DFT results

Compound, Space group, System, Theory, Remark, Result, experiment
strontium hexaboride, Pm-3m, -, r2SCAN, -, lattice parameter along the a axis 4.190 Å, a = 4.2 Å (CaB6 type (D21))
VPd, -, "(001)-oriented film, approximately 12 Å thick, with Ni on the outermost Pd sites", HSE06, -, work function 5.09 eV, -
Y4AgZn(110), P4/mmm, 10.0 Å thin film, rev-vdW-DF2, doubtful: it includes the strain energy of another functional's geometry, γ_surf 1.05 J/m^2, -
Rh5Pt2, I4/mmm, -, r2SCAN+SOC, doubtful: it includes the strain energy of another functional's geometry, formation enthalpy -0.01 eV per atom, -
In2MnTeO8, Cmmm, -, PBEsol, -, net spin moment 0.25 Bohr magnetons per atom, -
Ca3Pt7Zn2, C2/m, -, SG4, -, density of states within about 0.4 eV of the Fermi energy 0.517 states/eV per atom, -
La3Y2, R-3m, -, PBEsol, without LO-TO splitting, highest Γ-point phonon frequency 111 cm-1, -
TaNi5, Cmmm, -, PET-OMat-S (machine-learned potential), without LO-TO splitting, highest Γ-point phonon frequency 265 cm-1, -
Zr2V2MoIr, Cmcm, -, r2SCAN, -, volume per atom 16.9 Å³/atom, -
Tl2ReCl2Br4(110), C2/m, 17.2 Å thin film, PBEsol, not the ground state, E_vac − E_CBM 5.02 eV, -
TaMo3S4Se4, Pm, "sheet, 1 layer", r2SCAN+D3(BJ), -, cleaving energy 0.47 J/m^2, -
SnGeSi2O8, P1, -, r2SCAN, -, volume per atom 16.4 Å³/atom, -